First-principles data

We ran r2SCAN meta-GGA on interstitial S at the 90° Shockley partial in Si [Fd-3m] (Burgers vector 1/6⟨112⟩, line along ⟨110⟩, glide plane (111), core structure: glide set, with the single-period reconstruction, one defect per 15.4 Å of line) and found that its shortest interatomic distance from S in the bulk crystal (charge state 0) is 2.10 Å, its q_Löwdin(S), bulk, defect charge 0 is -0.22 e and its defect-induced volume change upon relaxation in the bulk, charge 0 is 18.8 Å^3.
When S on Sb's site at the Sb core of the 90° Shockley partial in GaSb [F-43m] (Burgers vector 1/6⟨112⟩, line along ⟨110⟩, glide plane (111), core structure: glide set, with the double-period reconstruction, one defect per 17.3 Å of line) is calculated with r2SCAN meta-GGA, the nearest-neighbor distance of S at the dislocation core, charge state -1 is 2.37 Å, the Löwdin charge on S at the dislocation core in charge state -1 is -0.19 e, the lowest-energy site to core center distance (q = -1) is 3.9 Å and the excess Voronoi volume of its most stable site in the clean dislocation core, for charge state -1 is -2.3 %.
When S on C's site at the C core of the 90° Shockley partial in SiC [#216] (Burgers vector 1/6⟨112⟩, line along ⟨110⟩, glide plane (111), core structure: glide set, with the double-period reconstruction, one defect per 12.3 Å of line) is calculated with r2SCAN meta-GGA, the shortest interatomic distance from S in the bulk crystal (charge state +2) is 2.18 Å and the q_Löwdin(S), bulk, defect charge +2 is 0.02 e.